{"formula": "zinc-blende GaP", "sg": "F-43m", "case": "interstitial P, charge 0, spin 1/2, about Cs symmetry, nucleus: P with 1 P at 2.10 Å and 1 Ga at 2.24 Å, part of the defect and with the most spin", "xc": "HSE06", "remark": "the isotropic part lacks core polarization", "³¹P Fermi contact hyperfine constant [MHz]": 67.0, "axial hyperfine parameter b of phosphorus-31 (with A∥ = a + 2b) [MHz]": 195}